Simulation summary

Within LDA, 1T-NbSe2 (at 2 gigapascals) is found to have a softest optical mode frequency at q = 0 (negative if unstable) of 156.7 cm⁻¹.

PbZnAg2S4 (I-4, No. 82) was studied in PET-OMat-S (machine-learned potential), where its softest optical mode frequency at q = 0 (negative if unstable) equals 33.94 cm⁻¹, its mean phonon thermal conductivity κ_ph at a temperature of 300 K equals 1.532 W/m-K, its phonon thermal conductivity κ_ph in the plane normal to c at 300 K equals 1.551 W/m-K, its κ_ph ∥ c at 300 K equals 1.495 W/m-K and its direction-averaged lattice contribution to the thermal conductivity at 300 K with every element isotopically pure equals 1.536 W/m-K.

Within PET-OMat-S (machine-learned potential), Al5CuTi (P4/mmm, No. 123) is found to have a softest optical mode frequency at q = 0 (negative if unstable) of 141.0 cm⁻¹.

Hg3TeS2 (C2, No. 5) (lattice fixed to that of Cd3TeS2) was studied in PBEsol, where its softest optical mode frequency at q = 0 (negative if unstable) equals 24.83 cm⁻¹.

CdPb2S3 (Immm, No. 71) (under biaxial strain of +4.5% in the (001) plane) was studied in r2SCAN, where its softest optical mode frequency at q = 0 (negative if unstable) equals -91.38 cm⁻¹, its one-third of the trace of the high-frequency dielectric tensor equals 11.29 and its polarization-averaged long-wavelength refractive index equals 3.360.

Nb3Ru4Cu (I4/mmm) (-2.4% biaxial strain in the (001) plane) was studied in r2SCAN, where its softest optical mode frequency at q = 0 (negative if unstable) equals 112.1 cm⁻¹.

Mg3BN3 (P4/mmm, No. 123) was studied in PBEsol, where its softest optical mode frequency at q = 0 (negative if unstable) equals 145.3 cm⁻¹, its mean phonon thermal conductivity κ_ph at a temperature of 300 K equals 15.72 W/m-K, its phonon thermal conductivity κ_ph in the plane normal to c at 300 K equals 18.39 W/m-K and its direction-averaged lattice contribution to the thermal conductivity at 300 K with every element isotopically pure equals 16.18 W/m-K.

W2ZrO8 (P-3m1, No. 164) was studied in PET-OMat-S+D3(BJ) (machine-learned potential), where its softest optical mode frequency at q = 0 (negative if unstable) equals 43.16 cm⁻¹.